r2SCAN run on Si vacancy near the 4H-SiC/nitrided SiO2 interface, polar faces, 3.8 Å into the 4H-SiC from interface 2, the C face, (000-1), of 4H-SiC against nitrided SiO2, at a site bonded to 4 C (remark: one site in one model; one charge is only metastable; the same calculation in HSE06 missed its lab check) finished: ε(-3/-4) − E_VBM, 4H-SiC = 3.02 eV